First-principles data

| compound | symmetry | case | functional | remark | result |
|---|---|---|---|---|---|
| surface step CH₃C(O)CHC(CH₂)O* + O* → CH₂C(O)CHC(CH₂)O* + OH* on the (211) face of rhodium | - | - | rev-vdW-DF2 | the barrier may be too low, as DFT didn't follow the whole path | breaking C-H bond distance at the TS 1.49 angstrom; H-O bond length in the transition state (forming bond) 1.15 angstrom; ν_imag of the transition state (magnitude, slab frozen) 973 cm⁻¹; Bader charge on the adsorbate in the transition state (net) -1.29 e; ΔZPE‡ (forward) -0.13 eV |
| clean cobalt (0001) surface | - | ordered monolayer of the amine C4H11N (R-NH2 → RNH2*, R = butyl) | rev-vdW-DF2 | this kind of calculation missed its lab check | SAM packing density with the lowest energy per adsorbate (3.81 vs 4.76 vs 5.44) 3.81 molecules/nm² |
| gaseous GaH2(SiMe3)⁺ | - | doublet, cation of: dihydrido(trimethylsilyl)gallium | ωB97X-D3(BJ) | - | Hirshfeld partial charge on gallium 0.56 e; Hirshfeld net atomic charge of each hydrogen atom bonded only to the central gallium atom -0.05 e; Hirshfeld charge on the trimethylsilyl ligand 0.53 e; spin population (Hirshfeld) of the gallium atom 0.35; Hirshfeld spin population ρ_spin of each single-atom H substituent on the central Ga 0.06; Hirshfeld spin population on the trimethylsilyl ligand 0.52 |
| alpha-quartz SiO₂ | P3₂21 | silver at an interstitial site, charge +1, atom: O with 2 Si at 1.65 Å and 1 Ag at 2.23 Å, 2.2 Å from the defect | HSE06 ΔSCF on r2SCAN geometries | such values missed their lab check | O 1s core-electron binding energy shift (ΔCEBE) relative to the pristine lattice 1.33 eV |
| reaction Ru(chd)* + O* → Ru* + cyclo[CH(O)CH2CH2CHCHCH]* on Ru(10-11) | - | chd: 1,3-cyclohexadiene | r2SCAN+rVV10//rev-vdW-DF2 | the same calculation in rev-vdW-DF2 missed its lab check; the saddle is only one stage's, and another may be higher; DFT didn't follow the whole path | E_a relative to separately adsorbed reactants 2.01 eV |
| homogeneous gas reaction Ti(CH₃)Cl₃ + H → Ti(CH₃)Cl₂ + HCl (abstraction by H) | - | - | r2SCAN-D4//ωB97X-D3(BJ) | the same calculation in ωB97M-V missed its lab check on transition metals' reaction enthalpies | enthalpy change from reactants to products at 298 K 7.5 kJ mol⁻¹ |
| gas-phase reaction AsOCl₃⁻ → AsOCl₂⁻ + Cl | - | - | ωB97M-V//ωB97X-D3(BJ) | not checked against measurements | energy change on dissociation at 0 K 1.40 eV |
| the gas-phase dissociative ionization e⁻ + ZrCl(OH)2 → Zr(OH)2 + Cl⁺ + 2 e⁻ | - | - | CCSD(T)//ωB97X-D3(BJ) | not checked against measurements; a ground state's spin is unsure | thermochemical threshold at 0 K 18.38 eV |
| amorphous indium gallium zinc oxide with an atomic ratio of In:Ga:Zn = 1:1:4 | - | O atom (neighbours Zn at 1.97 Å (which has 5 O), In at 2.09 Å (5 O), Zn at 2.10 Å (5 O), In at 2.22 Å (5 O); 2.57 Å from the defect) at interstitial H (charge 0; as H on metal; nearest metals Zn at 1.7 Å, In at 2.0 Å, Zn at 2.7 Å, In at 2.8 Å and Zn at 3.2 Å) | LAK on r2SCAN geometries | a learned potential made the glass; the structure isn't a minimum in HSE06; this form is never the stable one in HSE06 | isotropic hyperfine interaction constant of the ¹⁷O nucleus -14.1 MHz; smallest-magnitude principal value of the ¹⁷O hyperfine tensor 2.0 MHz; oxygen-17 principal hyperfine parameter A of intermediate magnitude 2.2 MHz; largest-magnitude principal value of the ¹⁷O hyperfine tensor -46.6 MHz |
| amorphous In-Ga-Zn oxide (In:Ga:Zn = 3:1:2) | - | O atom (bonded to 2 In, 1 Ga and 1 Zn; 3.06 Å from the defect) at an O vacancy (charge +2; the missing O was bonded to 2 In and 2 Zn; nearest metals Zn at 1.9 Å, In at 2.2 Å, In at 2.3 Å, Zn at 2.5 Å and In at 3.6 Å) | HSE06 on r2SCAN geometries | such values missed their lab check; a learned potential made the glass; the sign means little, as η is near 1 | C_Q (e²qQ/h) of ¹⁷O 3.65 MHz |
| cation-codoped polar orthorhombic ZrO₂ containing Gd (3.12% of cation sites) and Ta (3.12% of cation sites) | - | mechanically free, single Zr₃₀GdTaO₆₄ SQS, monodomain, long axis as 1, polarization as 3, sign of P taken from the fluorite reference | DFT-HSE06 | not checked against measurements | e33 -1.48 C/m²; e31 -2.19 C/m²; e32 -1.82 C/m²; e15 -0.34 C/m²; e24 0.67 C/m² |
| monoclinic ZrO2 | P21/c | Al on Zr's site, charge -1, no free-carrier scattering, 1e20 defects/cm³ | PBEsol (partly with r2SCAN force constants) + T-matrix and Boltzmann transport | the same calculation in r2SCAN missed its lab check on dopants that give free carriers; the defect's scattering is probably a little low; the host's anharmonic force constants fit less well than usual | mean defect scattering rate of 1.5 THz phonons 2.2 ns⁻¹; mean defect scattering rate of 2 THz phonons 6.7 ns⁻¹; mean defect scattering rate of 3 THz phonons 41 ns⁻¹; mean defect scattering rate of 4 THz phonons 88 ns⁻¹; mean defect scattering rate of 6 THz phonons 100 ns⁻¹; mean defect scattering rate of 8 THz phonons 130 ns⁻¹ |
| Cu₂O(100) with a bridging OH density of 5.6 nm⁻², as a model of the native oxide on Cu | - | bis(ethylcyclopentadienyl)ruthenium adsorbed on a full inhibitor layer of acetylacetone (enol) (bound by Hacac + OH* → C5H7O2* + H2O; 2.8 per nm²), supercell area of 1.43 nm² | rev-vdW-DF2//r2SCAN+rVV10 | not checked against measurements | non-dissociative adsorption energy (negative if bound) -0.55 eV |
| zinc-blende AlP | F4̄3m | titanium at an interstitial site | DFT-r2SCAN | the spin is unsure; a lower state may be missing | local magnetic moment on the Ti atom in charge state +1, within its PAW sphere 1.80 μ_B |
| gaseous HfF2Cl2 | - | name: dichlorodifluorohafnium | ωB97X-D3(BJ) | - | Hirshfeld partial charge on hafnium 0.86 e; Hirshfeld charge on each F atom -0.25 e; Hirshfeld charge on each Cl atom -0.18 e |
| free-standing α-Al₂O₃(0001) slab (corundum, R3̄c) with 8 cation layers | - | indexed with a = 4.8 Å, b = 4.8 Å, c = 13.0 Å, coverage of 2 H₂O per 20 Å² on each surface | r2SCAN on r2SCAN+rVV10 geometries | not checked against measurements; some molecules are loosely bound and turn easily; sensitive to the arrangement of H | magnitude of the vacuum-level offset between the two faces 0.00 eV |
| C54-TiSi₂ | - | oxygen at an interstitial site, at the lowest point of the migration energy curve | DFT-r2SCAN | a rival form or path lies close; not checked against measurements | trace of the relaxation volume tensor 8.7 Å^3 |
| WHCl₃ + Cl⁻ channel of DEA to gaseous WHCl₄ | - | - | r2SCAN-D4//ωB97X-D3(BJ) | not checked against measurements | thermochemical threshold at 0 K -0.49 eV |
| B19 AuCd | - | r2SCAN cell and atomic positions, with c > a > b | LAK + Boltzmann transport with a constant relaxation time | the same calculation in r2SCAN missed its lab check on Hall coefficients for a constant mean free path; the mean Hall coefficient's sign depends on the scattering that is assumed | ordinary R_H (B ∥ a, B → 0, 295 K) -0.005 ×10⁻¹⁰ m³/C; ordinary low-field Hall coefficient R_H for B ∥ b at 295 K (negative for electrons) -0.588 ×10⁻¹⁰ m³/C; low-field ordinary R_H (295 K, H ∥ c) -0.031 ×10⁻¹⁰ m³/C; ordinary Hall coefficient R_0 in the weak-field limit at 295 K, averaged over directions (negative for electron-like carriers) -0.208 ×10⁻¹⁰ m³/C |
| CH₃NH(ads) → CH₃N(ads) + H(ads) on Al-terminated RuAl(100) | - | - | RPBE//rev-vdW-DF2 | not checked against measurements | reaction energy with each species adsorbed separately 0.75 eV |
| Si(111), with one H on each top Si atom, after adsorbing 1.7 H per nm² | - | 1.15 nm² cell | r2SCAN+rVV10 | a rebuilt layer, which a real surface needn't reach | pre-modification mean Bader charge of surface Si that becomes bonded to 1 added H -0.01 e; post-modification mean Bader charge of surface Si bound to 1 added H 0.64 e; average initial length of the Si–Si back bonds left unbroken by the modification, for surface Si atoms that bond to 1 added H 2.350 angstrom; avg. Si-Si back bond length, modified surface, intact bonds, surface Si with 1 added H 2.362 angstrom |
| unsupported 6-cation-layer Hf₀.₅Zr₀.₅O₂ (001) slab cleaved from the monoclinic P21/c phase | - | alternately stacked Hf and Zr planes, 2 Cl replacing one O at a coverage of 1 substitution(s) per 27 Å² cell on each face | HSE06 on r2SCAN+rVV10 geometries | not checked against measurements; the k-mesh can miss a band edge | E_vac − E_CBM(bulk) at the surface with the higher vacuum level 3.92 eV; bulk-referenced electron affinity (lower-vacuum-level side) 3.48 eV |
| reaction 3/2 Mo3Si(s) + MoF6(g) → 11/2 Mo(s) + 3/2 SiF4(g) | - | - | optB88-vdW//rev-vdW-DF2 | this method missed its lab check, putting depositions too far uphill | electronic reaction energy ΔE_r -4.38 eV; Gibbs free energy change at 200 °C for gaseous reactants and products each at 1 bar -4.70 eV; Gibbs free energy change at 300 °C for gaseous reactants and products each at 1 bar -4.77 eV; Gibbs free energy change at 400 °C for gaseous reactants and products each at 1 bar -4.84 eV |
| CoAl | Pm-3m | free-standing 1.2 nm thick (110) film, 6 atomic layers, with 8.9 H atoms/nm² adsorbed in an ordered layer on the top face | DFT-PBEsol | not checked against measurements | E_ads per H atom (vs. ½ H₂, negative = exothermic, ZPE excluded) -0.90 eV |
| zinc-blende GeSi | - | carbon replacing silicon, ordered structure, neutral charge state, defect concentration 1×10²⁰ cm⁻³ | PBEsol (partly with r2SCAN force constants) + T-matrix and Boltzmann transport | the same calculation in r2SCAN missed its lab check; the real, disordered material conducts heat much less well | lattice thermal conductivity κ_L at 300 K for a boundary mean free path of 20 nm 7.77 W/mK; lattice thermal conductivity κ_L at 300 K for a boundary mean free path of 100 nm 17.5 W/mK; lattice thermal conductivity κ_L at 300 K for a boundary mean free path of 1000 nm 39.4 W/mK |
| an adlayer of atomic Cl on Al-terminated Al3Ti(110) | - | 1.4 nm² cell | r2SCAN+rVV10//rev-vdW-DF2 | not checked against measurements; the surface itself rearranges; at best metastable in rev-vdW-DF2; lies above a mixture of thinner and denser layers in rev-vdW-DF2 | mean energy of formation per adsorbate from Cl₂(g) at 7.1 per nm² -2.36 eV |
| dissociation of adsorbed BBB into adsorbed B2 and B on Mo(110) | - | - | harmonic transition-state theory on optB88-vdW//rev-vdW-DF2 | the same calculation in rev-vdW-DF2 missed its lab check on barriers; a much lower path may exist | decadic logarithm of the forward rate coefficient in s⁻¹ at 200 °C 0.1; decadic logarithm of the forward rate coefficient in s⁻¹ at 300 °C 2.4; decadic logarithm of the forward rate coefficient in s⁻¹ at 400 °C 4.0; common logarithm of the rate constant of the back reaction in s⁻¹ per site, at 300 °C and unit coverages 8.0 |
| a-InGaZnO₄ obtained at a quenching rate of 3 K ps⁻¹ | - | Ga atom (neighbours O at 1.81, 1.88, 1.90 and 1.90 Å; nearest metal Ga at 3.08 Å; 2.2 Å from the defect) at interstitial H (charge 0; as H on metal; nearest metals Zn at 1.7 Å, Ga at 2.2 Å, Ga at 2.7 Å, In at 2.9 Å and Zn at 3.2 Å) | HSE06 on r2SCAN geometries | a learned potential made the glass; this method's Ga and In couplings were 30 to 70% too small in two measured radicals; the isotropic part lacks core polarization; this form is never the stable one in HSE06 | ⁶⁹Ga Fermi-contact hyperfine constant -72.5 MHz; smallest-magnitude principal component of the ⁶⁹Ga HFC tensor -69.5 MHz; intermediate-magnitude ⁶⁹Ga A-tensor principal component -73.5 MHz; largest-magnitude principal component of the gallium-69 hyperfine interaction -74.5 MHz |
| gas-phase dissociation Te(OMe)2 → Te(OMe) + OCH3 | - | - | r2SCAN-D4//ωB97X-D3(BJ) | not checked against measurements | dissociation energy at 0 K 2.16 eV |
| monoclinic HfO₂(001)/amorphous SiO₂ stack | - | O atom (bonded to 2 Si at 1.63 Å with an angle of 135°; 4.0 Å from the defect's centre; 4.5 Å into the amorphous SiO2 from the interface) at interstitial H (charge +1; 6.7 Å into the amorphous SiO2 from the interface) in a stack | PBEsol ΔSCF on HSE06 geometries | atoms' shifts narrowly missed their lab check; one small model of the interface | ΔBE (O 1s, same atom, with defect minus without) 0.75 eV; initial-state component of the O 1s CLS vs. the same atom in the defect-free cell 0.73 eV; final-state contribution to the O 1s core-level shift relative to the same atom without the defect 0.02 eV |
| reaction Ta(HN(CH3)2)(N(CH3)2)(NH)* → Ta(N(CH3)2)(NH)* + HN(CH3)2* on N-terminated ε-TaN(10-11) | - | - | harmonic transition-state theory on rev-vdW-DF2 | this method missed its lab check on barriers | decadic logarithm of the forward rate coefficient in s⁻¹ at 200 °C 1.9; decadic logarithm of the forward rate coefficient in s⁻¹ at 300 °C 4.2; decadic logarithm of the forward rate coefficient in s⁻¹ at 400 °C 5.9; common logarithm of the rate constant of the back reaction in s⁻¹ per site, at 300 °C and unit coverages 1.6 |
| electron-impact cracking of BH(NH₃) gas to BH⁺ + NH₃ + 2e⁻ | - | - | r2SCAN-D4//ωB97X-D3(BJ) | not checked against measurements; a ground state's spin is unsure | thermochemical threshold at 0 K 10.51 eV |